{"compound": "W(110) (clean surface)", "system": "reaction Ru(EtCp)2 → C14H17Ru* + H* (by C-H scission; Ru(EtCp)2 = bis(ethylcyclopentadienyl)ruthenium) at a full inhibitor layer of (dimethylamino)trimethylsilane (bound by SiMe3(NMe2) → SiC5H14N* + ½ H2; 2.0 per nm²), 1.48 nm² periodic slab, gas held at 10 Pa", "method": "transition-state theory on rev-vdW-DF2//r2SCAN+rVV10", "remark": "not checked against measurements; the inhibitors move aside, over an unknown barrier; with estimated vibrations", "Arrhenius Ea of the reaction from the adsorbed state at 250 °C [eV]": 1.27, "log10(k/s⁻¹) from the adsorbed state at 250 °C": 0.4, "log10(k_rev/s⁻¹) at 250 °C": -0.7, "log10 of the reaction probability per impingement at T = 250 °C": -13.3}
{"compound": "a-Al₂O₃ with a surface OH coverage of 7.2 per nm²", "system": "reaction O-H* + MoO2Cl2 → O-MoO2Cl* + HCl at a full inhibitor layer of pyrrole (bound by pyrrole + OH* → C4H4N* + H2O; 2.7 per nm²), 1.11 nm² periodic slab, gas held at 10 Pa", "method": "transition-state theory on rev-vdW-DF2//r2SCAN+rVV10", "remark": "not checked against measurements; one patch of a glass that a learned potential made; the slab has a lower form; with estimated vibrations", "Arrhenius Ea of the reaction from the adsorbed state at 400 °C [eV]": 1.20, "log10(k/s⁻¹) from the adsorbed state at 400 °C": 4.3, "log10(k_rev/s⁻¹) at 400 °C": 10.0, "log10 of the reaction probability per impingement at T = 400 °C": -6.2}
{"compound": "Si(100)-(2×1) with two Cl per dimer, one on each dimer atom", "system": "reaction MoO2Cl2 → MoO2Cl2(Cl)* (in which the surface's Si-Cl bond parts, with what it took from the surface in brackets), 1.18 nm² periodic slab, gas held at 10 Pa", "method": "transition-state theory on HSE06-D3(BJ)//r2SCAN+rVV10", "remark": "r2SCAN+rVV10 missed its lab check on sticking probabilities", "Arrhenius Ea of the reaction from the adsorbed state at 250 °C [eV]": 0.51, "log10(k/s⁻¹) from the adsorbed state at 250 °C": 6.0, "log10(k_rev/s⁻¹) at 250 °C": 6.3, "log10 of the forward rate per site in s⁻¹ at 250 °C, ignoring the reverse reaction": -3.2}
{"compound": "Cu(111) (clean surface)", "system": "reaction CH3S* + H2 → MeSH + H* at a full inhibitor layer of methanethiol (bound by MeSH → CH3S* + ½ H2; 6.1 per nm²), 1.48 nm² periodic slab, gas held at 10 Pa", "method": "transition-state theory on r2SCAN+rVV10", "remark": "this method missed its lab check on layers' densities and losses; a higher saddle may lie on the way", "Arrhenius Ea of the reaction from the adsorbed state at 250 °C [eV]": 0.90, "log10 A (s⁻¹), reaction from the adsorbed state, 250 °C": 10.4, "log10(k/s⁻¹) from the adsorbed state at 250 °C": 1.8, "log10(k_rev/s⁻¹) at 250 °C": 9.5, "log10 of the reaction probability per impingement at T = 250 °C": -11.3}
{"compound": "methylated amorphous SiO2 (a model of SiOCH), with 2.8 Si-CH3 and 1.4 OH per nm²", "system": "reaction O-H* + BuCCH → O-(BuCCH·H)* (BuCCH = 1-hexyne), 1.45 nm² cell, gas at 10 Pa", "method": "transition-state theory on optB88-vdW//r2SCAN+rVV10", "remark": "r2SCAN+rVV10 missed its lab check on sticking probabilities; one patch of a glass that a learned potential made; the slab may have a lower form", "Arrhenius Ea of the reaction from the adsorbed state at 250 °C [eV]": 1.81, "log10(k/s⁻¹) from the adsorbed state at 250 °C": -5.5, "log10(k_rev/s⁻¹) at 250 °C": -12.4, "log10 of the reaction probability per impingement at T = 250 °C": -14.2}
{"compound": "a-HfO₂ with a surface OH coverage of 6.7 per nm²", "system": "reaction O-H* + Hf(NMe2)4 → O-Hf(NMe2)3* + HNMe2 (Hf(NMe2)4 = tetrakis(dimethylamido)hafnium) at a full inhibitor layer of pyrrole (bound by pyrrole + OH* → C4H4N* + H2O; 3.3 per nm²), 1.19 nm² periodic slab, gas held at 10 Pa", "method": "transition-state theory on HSE06-D3(BJ)//r2SCAN+rVV10", "remark": "not checked against measurements; an unconfirmed saddle; one patch of a glass that a learned potential made; with estimated vibrations", "Arrhenius Ea of the reaction from the adsorbed state at 250 °C [eV]": 1.05, "log10(k/s⁻¹) from the adsorbed state at 250 °C": -2.4, "log10(k_rev/s⁻¹) at 250 °C": 10.8, "log10 of the reaction probability per impingement at T = 250 °C": -12.0}
{"compound": "AlN(0001), with NH2 on three in four of the top Al atoms and NH3 on the rest", "system": "reaction N-H* + Si(nPr)(OMe)3 → N-Si(nPr)(OMe)2* + MeOH (Si(nPr)(OMe)3 = trimethoxy(propyl)silane), 1.00 nm² cell, gas at 10 Pa", "method": "transition-state theory on rev-vdW-DF2//r2SCAN+rVV10", "remark": "this method missed its lab check on sticking probabilities; a higher saddle may lie on the way; the polar slab has an unscreened field", "Arrhenius Ea of the reaction from the adsorbed state at 250 °C [eV]": 1.62, "log10(k/s⁻¹) from the adsorbed state at 250 °C": -6.0, "log10(k_rev/s⁻¹) at 250 °C": 7.0, "log10 of the reaction probability per impingement at T = 250 °C": -18.3}
{"compound": "amorphous Si3N4 with 4.3 NH2 and 4.3 NH per nm²", "system": "reaction N-H* + MoO2(acac)2 → N-MoO2(acac)* + Hacac (MoO2(acac)2 = bis(acetylacetonato)dioxomolybdenum) at a full inhibitor layer of acetic acid (bound by AcOH + NH2* → C2H3O2* + NH3; 4.3 per nm²), 1.16 nm² cell, gas at 10 Pa", "method": "transition-state theory on rev-vdW-DF2//r2SCAN+rVV10", "remark": "not checked against measurements; an unconfirmed saddle; its edge-sharing tetrahedra may be unusually reactive; one patch of a glass that a learned potential made; the slab has a lower form; with estimated vibrations", "Arrhenius Ea of the reaction from the adsorbed state at 250 °C [eV]": 1.94, "log10(k/s⁻¹) from the adsorbed state at 250 °C": -8.4, "log10(k_rev/s⁻¹) at 250 °C": 3.1, "log10 of the reaction probability per impingement at T = 250 °C": -19.6}
{"compound": "Ru(0001) (clean surface)", "system": "reaction MoCl5 → MoCl4* + Cl* at a full inhibitor layer of trimethoxy(propyl)silane (bound by Si(nPr)(OMe)3 → SiC6H15O3* + ½ H2; 1.9 per nm²), 1.57 nm² periodic slab, gas held at 10 Pa", "method": "transition-state theory on r2SCAN+rVV10", "remark": "not checked against measurements; an unconfirmed saddle; the inhibitors move aside, over an unknown barrier; with estimated vibrations", "Arrhenius Ea of the reaction from the adsorbed state at 400 °C [eV]": 0.17, "log10 A (s⁻¹), reaction from the adsorbed state, 400 °C": 13.2, "log10(k/s⁻¹) from the adsorbed state at 400 °C": 11.9, "log10(k_rev/s⁻¹) at 400 °C": 11.1, "log10 of the forward rate per site in s⁻¹ at 400 °C, ignoring the reverse reaction": 4.1}
{"compound": "clean TiN(100)", "system": "reaction Ru(dmbd)(CO)3 → Ru(dmbd)(CO)2* + CO* (Ru(dmbd)(CO)3 = tricarbonyl(2,3-dimethylbutadiene)ruthenium) at a full inhibitor layer of aniline (bound by aniline → C6H6N* + ½ H2; 4.5 per nm²), 1.78 nm² periodic slab, gas held at 10 Pa", "method": "transition-state theory on optB88-vdW//r2SCAN+rVV10", "remark": "not checked against measurements; from a constrained structure, not a true saddle; its electronic state is in doubt; the inhibitors move aside, over an unknown barrier; with estimated vibrations", "Arrhenius Ea of the reaction from the adsorbed state at 250 °C [eV]": 3.93, "log10(k/s⁻¹) from the adsorbed state at 250 °C": -26.0, "log10 of the reaction probability per impingement at T = 250 °C": -40.0}
{"compound": "amorphous Ta2O5 with 4.7 OH per nm²", "system": "reaction O-H* + SiMe2(NMe2)2 → O-SiMe2(NMe2)* + HNMe2 (SiMe2(NMe2)2 = bis(dimethylamino)dimethylsilane), 1.27 nm² cell, gas at 10 Pa", "method": "transition-state theory on HSE06-D3(BJ)//r2SCAN+rVV10", "remark": "r2SCAN+rVV10 missed its lab check on sticking probabilities; a lower path may exist; one patch of a glass that a learned potential made; the saddle may be that of another motion; the slab has a lower form; with estimated vibrations", "Arrhenius Ea of the reaction from the adsorbed state at 250 °C [eV]": 0.61, "log10(k/s⁻¹) from the adsorbed state at 250 °C": 8.6, "log10(k_rev/s⁻¹) at 250 °C": 2.1, "log10 of the reaction probability per impingement at T = 250 °C": 0.0}
{"compound": "hydroxylated m-ZrO₂(1̄11) with 4.5 bridging OH/nm²", "system": "reaction O-H* + MoO2Cl2 → O-MoO2Cl* + HCl at a full inhibitor layer of butanethiol (bound by BuSH + OH* → C4H9S* + H2O; 3.0 per nm²), less one molecule per cell,, 1.33 nm² periodic slab, gas held at 10 Pa", "method": "transition-state theory on ωB97M-V//r2SCAN+rVV10", "remark": "not checked against measurements; from a constrained structure, not a true saddle; the products lie above the transition state; with estimated vibrations", "Arrhenius Ea of the reaction from the adsorbed state at 400 °C [eV]": 1.76, "log10(k/s⁻¹) from the adsorbed state at 400 °C": 0.1, "log10 of the reaction probability per impingement at T = 400 °C": -0.4}